Calculated properties

BaMg<sub>2</sub>MnSe<sub>4</sub> (P2<sub>1</sub>/m) by M06-2X -> calculated widest DOS gap near the Fermi level E<sub>F</sub> 5.056 eV, calculated energy gap between occupied and unoccupied states 5.056 eV, highest spin magnetic moment among all atomic sites 4.473 Bohr magnetons
Ta<sub>4</sub>AlC<sub>3</sub> MAX phase, Au at the Ta position (Au<sub>Ta</sub>) (6-fold site), x_Au = 12.5% by r²SCAN -> unit cell dimension a 3.140 Å, cell length c 24.92 Å, mean distance between the dopant and its 6 nearest neighbours 2.597 Å, change in cell volume per atom 4.303 %
SrNiAs<sub>2</sub> (Cmcm) by GGA-PBEsol -> bulk modulus K 82 GPa
MnFe2Ni3 (Amm2) by PET-OMat-S (machine-learned potential) -> wavenumber of the lowest-lying optical phonon at the Brillouin zone centre (negative if imaginary) 162.5 1/cm
NbAu<sub>2</sub> (P6/mmm), Zr at the Au position (Zr<sub>Au</sub>), x_Zr = 5.56% by r²SCAN -> DOS within ~0.4 eV of E<sub>F</sub> 0.596 states/eV per atom
SrAuSi (P-6m2), Cd substituting for Au, 1 in 8 by rev-vdW-DF2 -> DOS within ~0.4 eV of E<sub>F</sub> 0.505 states/eV per atom
Fe3As (Pm-3n), neutral Fe vacancy, 32-atom cell by N12 -> DOS within ~0.4 eV of E<sub>F</sub> 0.779 states/eV per atom, degree of spin polarisation around E<sub>F</sub> -37.60 %, net spin magnetic moment per cell 53.34 Bohr magnetons, highest spin magnetic moment among all atomic sites 2.448 Bohr magnetons
HfZr<sub>4</sub>TiN<sub>6</sub> (P3m1), neutral Zr vacancy (V<sub>Zr</sub>) (site 2 of 4), 36-atom simulation cell by r²SCAN+SOC -> DOS within ~0.4 eV of E<sub>F</sub> 0.311 states/eV per atom